* AuSbS2 (space group P-1, #2), neutral point defect V_S (3-fold site), 32-site supercell, all Δμ = 0 relative to the elemental phases: PBEsol formation energy E_f 1.54 eV
* nickel tin antimonide (Ni2SnSb) (space group P-6m2, #187), neutral point defect V_Ni, 32-site supercell, all Δμ = 0 relative to the elemental phases: PBEsol formation energy E_f 0.97 eV
* Cr3Si (trichromium silicide) (space group Pm-3n, #223), point defect Pd_Si, 1 out of 8: OFR2 substitution energy 2.36 eV
* Nb-Ir-Rh compound Nb5IrRh4 (space group P4/mmm, #123): SevenNet-0 (machine-learned potential) lowest ω_opt(Γ) (< 0 if imaginary) 37.84 cm^-1